DFT results

When SnNi₂Co₂Y [Cmmm] is calculated with PBEsol+DMFT, the largest persistent d-electron local moment in the paramagnet is 0.793 μ_B, the largest instantaneous d-shell magnetic moment is 1.575 μ_B and the quasiparticle mass enhancement is 2.258.

When RuN₂ [Pnnm] (at 3 GPa) is calculated with PBEsol+DMFT, the largest persistent d-electron local moment in the paramagnet is 0.129 μ_B, the largest instantaneous d-shell magnetic moment is 1.463 μ_B and the quasiparticle mass enhancement is 1.175.

We ran PBEsol+DMFT on Bi₂In₂PdAg [F222] and found that its largest persistent d-electron local moment in the paramagnet is 0.011 μ_B, its largest instantaneous d-shell magnetic moment is 0.669 μ_B and its quasiparticle mass enhancement is 1.004.

We ran PBEsol+DMFT on PtPdCo₂ [P4/mmm] and found that its largest persistent d-electron local moment in the paramagnet is 1.726 μ_B and its largest instantaneous d-shell magnetic moment is 1.940 μ_B.

When SnMnSr₂O₆ [I4/m] (biaxially strained by -1.2% in the (001) plane) is calculated with PBEsol+DMFT, the largest persistent d-electron local moment in the paramagnet is 2.962 μ_B and the largest instantaneous d-shell magnetic moment is 3.161 μ_B.

When VAg [P4/nmm] is calculated with PBEsol+DMFT, the largest persistent d-electron local moment in the paramagnet is 0.435 μ_B, the largest instantaneous d-shell magnetic moment is 2.013 μ_B and the quasiparticle mass enhancement is 1.414.

We ran PBEsol+DMFT on Ni2AuIn [P4/mmm] and found that its largest persistent d-electron local moment in the paramagnet is 0.084 μ_B, its largest instantaneous d-shell magnetic moment is 0.976 μ_B and its quasiparticle mass enhancement is 1.477.

When Co2RuAl3 [P4/mmm] is calculated with PBEsol+DMFT, the largest persistent d-electron local moment in the paramagnet is 0.116 μ_B, the largest instantaneous d-shell magnetic moment is 1.358 μ_B and the quasiparticle mass enhancement is 1.297.

We ran PBEsol+DMFT on Rh4Ga3Ge [P4/mmm] and found that its largest persistent d-electron local moment in the paramagnet is 0.066 μ_B, its largest instantaneous d-shell magnetic moment is 1.176 μ_B and its quasiparticle mass enhancement is 1.086.

We ran PBEsol+DMFT on Ni₂TiAs₂ [P3̄m1] and found that its largest persistent d-electron local moment in the paramagnet is 0.142 μ_B, its largest instantaneous d-shell magnetic moment is 1.590 μ_B and its quasiparticle mass enhancement is 1.284.

We ran PBEsol+DMFT on AlVO4 [Fd-3m] and found that its largest persistent d-electron local moment in the paramagnet is 0.000 μ_B and its largest instantaneous d-shell magnetic moment is 1.471 μ_B.

We ran PBEsol+DMFT on HfZrNb2Si2 [I4mm] and found that its largest persistent d-electron local moment in the paramagnet is 0.059 μ_B, its largest instantaneous d-shell magnetic moment is 1.710 μ_B and its quasiparticle mass enhancement is 1.049.